Calculated properties

crystal & symmetry & case & theory & remark & result \\
\hline
gas-phase formation of Al(OH)₂Cl and CH₄ from Al(CH₃)(OH)Cl and H₂O by protonolysis & - & - & PBE0-D3(BJ)//ωB97X-D3(BJ) & - & reaction enthalpy at 298 K -117.7 kJ/mol \\
β-Si₃N₄(0001) with surface densities of 6.0 nm⁻² for NH₂ and 6.0 nm⁻² for NH & - & band of the Si-N stretch of NH2 bonded to Si (3 modes per cell) at the reacting site before the step N-H* + RuCp2 → N-Ru(C5H5)* + CpH, simulation cell of 1.5 nm² & DFT (PBEsol) & not checked against measurements & infrared intensity (per cell, field normal to the surface) 54 km/mol \\
amorphous In-Ga-Zn oxide (In:Ga:Zn = 3:2:1) & - & In atom (bonded to 5 O; 2.69 Å from the defect) at interstitial H (charge -1; as a hydroxyl; nearest metals In at 2.6 Å, Zn at 2.6 Å, In at 2.7 Å, Ga at 2.8 Å and Ga at 3.0 Å) & r2SCAN meta-GGA & not checked against measurements; a learned potential made the glass; it may ionize in a larger cell; metals trap two of the electrons, and in HSE06 such forms are almost never as stable as charge +1; without the cell's charged background, about 0.2 eV higher per unit of positive charge; with the core hole its sign may differ & initial-state In 1s binding-energy shift (relative to its element's mean in the defect-free film) 0.00 eV; initial-state In 1s binding-energy shift (relative to the same atom without the defect) 0.17 eV \\
orthorhombic nickel monosilicide & Pnma & defect pair of platinum and off-center oxygen, each replacing one nickel atom,, MnP-type, 96-site supercell, r = 2.84 Å (lattice-site spacing 2.65 Å), sharing 1 host neighbour(s), O beside 3 Si atoms & r2SCAN meta-GGA & - & change in the relaxation volume on pairing 0.2 Å³; largest displacement of a host atom 0.31 Å; Bader charge of Pt -1.57 e; shortest Pt-Si distance 2.39 Å; displacement of Pt off the lattice site 0.08 Å; Bader charge of O -1.73 e \\